DFT results

We ran DFT (LDA) on ScCoSi (Pnma) and found that its density of states within about 0.4 eV of the Fermi level is 0.552 states/eV per atom.
We ran AM05 on Pt5Pd3Pb2Ge2 (Pmm2) (at 4.5 GPa) and found that its density of states within about 0.4 eV of the Fermi level is 0.400 states/eV per atom.